Simulation summary

Crystal & Symmetry & Functional & Density of states at the Fermi level [per eV per atom] \\
\hline
hexagonal MnZrAs & P$\bar{6}$2m & r2SCAN meta-GGA & 0.50 \\